Crystal; Symmetry; System; Functional; Remark; Result
LuSeO3Cl; Pnma; (0 1 0) face, 6.8 Å film; HISS; -; electron affinity 1.88 eV
Sr2PtIn6; P-3m1; (10-10) surface, 22.8 Å film; HSEsol; -; work function 3.17 eV
FeIr4Al3; P4/mmm; neutral Al vacancy (site 2 of 3), 32-atom cell; PBEsol+DMFT; -; "largest lasting moment of a d shell in the paramagnet 2.942 μB; largest instantaneous moment of a d shell 3.083 μB"
Ag2MnGeTe4; I-42m; neutral Mn self-interstitial, 32-atom cell, from the pure elements; SOGGA; doubtful: it includes the strain energy of another functional's geometry; formation energy 0.81 eV
TiSnPt2Se8; P-1; -; rVV10; -; density of states within about 0.4 eV of the Fermi level 0.324 states/eV per atom
Ag3Cu3P2S8; P1; Au substituting for Ag (site 3 of 3), 1 in 6; HSE06; -; "lattice constant a 6.285 Å; lattice constant b 6.405 Å; lattice constant c 7.813 Å; change in volume per atom 0.182 %"
Au3AgCu2; P4/mmm; (1 1 0) face, 8.0 Å film; EAM (force field); -; surface energy 1.23 J/m²
IrAl2O6; P42/mnm; neutral O vacancy (site 2 of 2), 36-atom cell; rMS-RPBEl; -; density of states within about 0.4 eV of the Fermi level 0.440 states/eV per atom
Cd2ZnSe3; Imm2; (0 1 0) face, 12.6 Å film; HSE06; -; "mean distance to the nearest neighbour 2.520 Å; distance between the film's outermost nuclei 10.76 Å; shortest distance between two atoms 2.437 Å"
Ag4Zn; C2/m; (001) surface, 9.0 Å film; vdW-DF3-opt2; -; work function 4.43 eV
BiSb2As5Te6; Pm; -; LC-ωPBE; doubtful: it includes the strain energy of another functional's geometry; energy of mixing from Bi3As5Te6 and Sb3As5Te6 in the Pm structure 15.61 meV/atom
CdZn3S3Te; R3m; neutral antisite Te on the Zn sublattice, 32-atom cell, from the pure elements; PBEsol; -; formation energy 3.12 eV
double perovskite Ca2FeReO6; -; (0 1 0) face, 8.3 Å film; HSE06; doubtful; largest spin moment on one atom 3.986 μB
AgCu; P4/mmm; (1 1 0) face, 6.1 Å film; r²SCAN; -; surface energy 1.24 J/m²
RbAu2PSe4; I222; (0 1 0) face, 8.0 Å film; HSE06; -; electron affinity 3.05 eV
Ti4Nb3; P21/m; neutral antisite Ti on the Nb sublattice (site 2 of 3), 28-atom cell; HSE06; -; density of states within about 0.4 eV of the Fermi level 1.105 states/eV per atom
Ge4BiSb3S4Te6; Cm; -; rev-vdW-DF2; -; calculated band gap 0.39 eV
PtGeSb; P21/c; -; LDA; doubtful: it includes the strain energy of another functional's geometry; formation energy -0.40 eV per atom
CaZrAsPO8; Cm; -; LDA; doubtful; hole mass (harmonic mean over directions) 3.008 m_e
TiCrIrZn; F-43m; (110) surface, 6.4 Å film; LDA; doubtful: it includes the strain energy of another functional's geometry; surface energy 2.50 J/m²
Ba6PtAu2Zn; R3; neutral Au vacancy (next to 6 Ba and 1 Pt), 30-atom cell; AM05; -; density of states within about 0.4 eV of the Fermi level 0.856 states/eV per atom
Ag3P11; Cm; Pb substituting for P (site 5 of 7), 1 in 22; r²SCAN+rVV10; doubtful: it includes the strain energy of another functional's geometry; substitution energy 1.05 eV
Cs2AuBi; Cmcm; -; HSE06; -; "calculated widest gap near the Fermi level 1.524 eV; calculated gap between filled and empty levels 1.524 eV"
TiRh2; Pnma; (1 0 0) face, 10.5 Å film; r²SCAN-L; -; work function 4.16 eV
Ba6GaSb2; P31m; neutral Ga interstitial, 27-atom cell; r²SCAN; -; largest shift of a host atom 1.233 Å
CrMn2Si; P4/mmm; (1 1 0) face, 5.9 Å film; PBEsol; doubtful; surface energy 2.68 J/m²
La3Bi2Se; P-3m1; (10-10) face, 3.9 Å film; r²SCAN; -; work function 2.90 eV
Sc3Ir2Sn; P4/mmm; neutral O interstitial, 24-atom cell, from the pure elements; HSE06; doubtful: it includes the strain energy of another functional's geometry; formation energy -3.11 eV
InAl3Ga2Se5S; Cm; -; r²SCAN+D3(BJ); -; "mean distance from Ga to its 4 nearest neighbours 2.490 Å; mean distance from Al to its 4 nearest neighbours 2.438 Å"
BaPd4Ge4; I4/m; -; PBEsol; -; formation energy -0.55 eV per atom
linzhiite (iron disilicide); -; (1 1 0) face, 5.7 Å film; PBEsol+DMFT; -; "largest lasting moment of a d shell in the paramagnet 0.384 μB; largest instantaneous moment of a d shell 1.683 μB; mass enhancement of the quasiparticles 1.410"
MgNi2P2; I4/mmm; Cu substituting for Ni, 1 in 10; SCAN+rVV10; doubtful: it includes the strain energy of another functional's geometry; substitution energy 0.92 eV